Computed values

r²SCAN+rVV10 gives InGe$_2$SbTe$_5$ [P3m1] a magnetic moment of 0.00 μB per atom. r²SCAN+rVV10 gives BaSrBi$_3$ [Pnna] a magnetic moment of 0.00 μB per atom. r²SCAN+rVV10 gives InSn$_4$Te$_5$ [R$\bar{3}$m] a magnetic moment of 0.00 μB per atom. r²SCAN+rVV10 predicts that Mn$_7$ZnN$_2$ [P4/mmm] (remark: the magnetic order is undecided) has a magnetic moment of 1.15 μB per atom. r2SCAN meta-GGA gives scheelite TbVO$_4$ (remark: 4f moments left out) a magnetic moment of 0.00 μB per atom. r2SCAN meta-GGA gives UCo$_3$ [R$\bar{3}$m] a magnetic moment of 0.34 μB per atom. r2SCAN meta-GGA gives Mg$_4$AuHg$_3$ [P4/mmm] a magnetic moment of 0.00 μB per atom. r2SCAN meta-GGA gives Ca$_3$MgO$_4$ [Pm$\bar{3}$m] a magnetic moment of 0.00 μB per atom. r2SCAN meta-GGA predicts that CaAl$_2$ [Imma] has a magnetic moment of 0.00 μB per atom. r²SCANh predicts that Ba15CaSn8O32 [Cm] has a magnetic moment of 0.00 μB per atom. DFT (PBEsol) gives Sr$_{23}$Ni$_{24}$GaO$_{72}$ [P1] (remark: the magnetic order is undecided) a magnetic moment of 0.01 μB per atom. r²SCANh gives MnIn$_7$Ga$_{24}$N$_{32}$ [P$\bar{4}$3m] (remark: the magnetic order is undecided) a magnetic moment of 0.06 μB per atom. r²SCAN+U predicts that crednerite CuMnO$_2$ has a magnetic moment of 0.00 μB per atom. HSE06 hybrid DFT predicts that Na$_8$Tl$_7$Ni$_8$CoF$_{48}$ [P312] has a magnetic moment of 0.28 μB per atom. r2SCAN meta-GGA predicts that Nb$_2$MnFe$_3$ [P6$_3$/mmc] has a magnetic moment of 0.35 μB per atom. r²SCAN+rVV10 gives Cu2ZnGeTe4 [I-4] a magnetic moment of 0.00 μB per atom. r2SCAN meta-GGA gives Rb$_3$TlO$_3$ [P2$_1$/c] a magnetic moment of 0.00 μB per atom. HSE06+D3 predicts that Pb$_{15}$HgO$_{16}$ [Cm] has a magnetic moment of 0.00 μB per atom. r2SCAN meta-GGA predicts that Ra$_2$Sb$_2$O$_7$ [P$\bar{1}$] has a magnetic moment of 0.00 μB per atom. r²SCAN+rVV10 predicts that Cu2ZnSiS4 [Pmn21] has a magnetic moment of 0.00 μB per atom. HSE06 hybrid DFT gives NaBiTi2O6 [R3] a magnetic moment of 0.00 μB per atom. r²SCAN+rVV10 predicts that SrInAlSe4 [P4/nbm] has a magnetic moment of 0.00 μB per atom. r²SCAN+U gives Ca3ScGaSi3O12 [Ia-3] a magnetic moment of 0.00 μB per atom. DFT (PBEsol) predicts that La$_6$Ir$_2$Pt [P$\bar{3}$1m] has a magnetic moment of 0.00 μB per atom.